We ran optB86b-vdW on Mo₃HSF₂₃ in P4₂mc and found that its density is 2.65 g/cm^3 and its formation energy with respect to competing phases is 65 meV per atom.

We ran r2SCAN+rVV10, against HSE06's band edges on H at an interstitial site (Hᵢ) in SiI₂ (silicon diiodide) in Pnma and found that its donor level below the CBM is 0.97 eV, its acceptor transition level relative to the valence band maximum is 0.98 eV and its ionisation energy of the defect's deepest level with respect to the closer band edge is 0.78 eV.

When PbCu₁₅Zn₈GaSn₇S₃₂ in P1 is calculated with r2SCANh, the atomic volume is 20 A^3/atom.

We ran r2SCAN on CoSc9Ga2Ta3Nb9O48 in P2 and found that its surface oxygen vacancy formation energy is 2.82 eV.

We ran r2SCAN on the Gd₆WO₁₂ (0001) surface in R3̄ and found that its surface energy σ is 0.8 J/m².

We ran r2SCAN on the (110) surface of CaSiAs2 in I-42d and found that its surface energy σ is 0.6 J/m².

When Mn2RuSn in I-4m2 is calculated with r2SCAN, the lowest E_f (antisite pair) is 1.14 eV.

We ran r2SCAN on the AuCd-type MoIr (100) surface and found that its surface energy σ is 2.7 J/m².

When TmAgSe₂ in P2₁2₁2₁ is calculated with a search for surface states (r2SCAN) (remark: may differ on a face or cut of like energy; 4f levels left out), the computed extent of unoccupied surface states into the band gap is 0.00 eV, the computed intrusion of filled surface bands into the bulk gap is 0.00 eV and the computed energy range of the band gap covered by surface states is 0.00 eV.

We ran r2SCAN on LiMgHf₂B₆ in P2₁/m and found that its compression modulus is 121 GPa.

We ran r2SCAN+rVV10 on Ga₁₀SbP₉ in Cm and found that its net magnetic moment μ is 0.0 Bohr magnetons per atom.

When Ge₂₀Si₃ in Pm3̄n is calculated with r2SCAN, the computed Eg is 1.4 eV.

When CrB-type ZrAl (slab: large) is calculated with r2SCAN (remark: −2.26 eV and −2.54 eV on other faces), the energy of fluorine adsorption with the regularized-restored SCAN (r²SCAN) functional is -2.93 eV.

When PbSn₂O₆ in P4₂/mnm is calculated with HSE06, the computed Eg is 1.7 eV.

When Bi₂₃MoAs₈Te₂₄ in P1 is calculated with r2SCAN+rVV10, the computed Eg is 0.2 eV.

When the (211) surface of AgAlSnSe4 in Imma is calculated with r2SCAN (remark: may be polar), the surface energy σ is 0.3 J/m².

We ran r2SCAN on InAlAs₂ in Pna2₁ and found that its net magnetic moment μ is 0.0 Bohr magnetons per atom.

We ran r2SCAN on SrCN₂ (strontium carbodiimide) in P6₃/mmc and found that its density is 3.08 g/cm^3, its formation energy with respect to competing phases is -412 meV per atom and its atomisation energy per atom is 5.72 eV/atom.

When Mg₃Pd₂₀Si₆ in Fm3̄m is calculated with r2SCAN, the formation energy per atom is -0.7 eV/atom.

When ScRhB2 in Pnma is calculated with r2SCAN, the formation energy per atom is -0.8 eV/atom.

We ran r2SCAN on Tl2InTi15O12Te6 in P4/mmm and found that its surface energy weighted by Wulff facet area fractions is 0.31 J/m², its largest {hkl} Wulff area fraction is 72 %, its equilibrium crystal shape (ECS) flatness is 5.94, its elongation of the equilibrium crystal shape is 1 and its energy of formation for a particle 5 nanometres in size is -1.982 eV/atom.

We ran r2SCAN on KNaGaAlF₆ in R3m and found that its G-modulus is 23 GPa and its Young modulus is 58 GPa.

When a neutral Mn vacancy (V(Mn)) in GdMnBi₂ in P4/nmm is calculated with r2SCAN, the change in net magnetic moment per vacancy is 3.9 Bohr magnetons.

When TlMgF₃ (thallium magnesium trifluoride) in Pm3̄m is calculated with r2SCAN, the formation energy per atom is -3.1 eV/atom.

When a N-on-Se substitution (N(Se)) in MgInAl₂AsSe₄ in P1 is calculated with r2SCAN+rVV10, against HSE06's band edges, the N acceptor binding energy measured from the VBM is 0.59 eV and the ionisation energy of the defect's deepest level with respect to the closer band edge is 0.59 eV.

We ran r2SCAN on Mg11Fe4O15 in Immm and found that its density is 4.27 g/cm^3, its formation energy with respect to competing phases is 72 meV per atom and its atomisation energy per atom is 5.16 eV/atom.

When Zr₂AsTe₂ in R3̄m is calculated with r2SCAN, the density is 6.28 g/cm^3, the formation energy with respect to competing phases is -15 meV per atom, the atomisation energy per atom is 4.94 eV/atom and the total DOS at the Fermi energy is 0.34 per eV per atom.

When the TbFe₄P₁₂ (301) surface in Im3̄ (non-spin-polarized) is calculated with r2SCAN, the surface energy σ is 1.6 J/m².

When W₂NiPt₃ in Cm is calculated with r2SCAN, the G-modulus is 133 GPa and the Young modulus is 348 GPa.

When Zr₆TlB₁₀Bi in P3m1 is calculated with r2SCAN+rVV10, the surface energy weighted by Wulff facet area fractions is 0.75 J/m², the largest {hkl} Wulff area fraction is 81 % and the elongation of the equilibrium crystal shape is 1.

We ran r2SCAN+rVV10 on LaReO4F2 in P21/c and found that its computed minimum vertical gap between the valence and conduction bands is 4.27 eV.

When the Pt₃Ag₂Au₄ (001) surface in Cm (slab: large) is calculated with r2SCAN, the energy of oxygen adsorption with the regularized-restored SCAN (r²SCAN) functional is 1.41 eV, the ΔE_ads(OH) at the r²SCAN level is 0.60 eV and the ΔE(O*) − ΔE(OH*) computed with r2SCAN is 0.81 eV.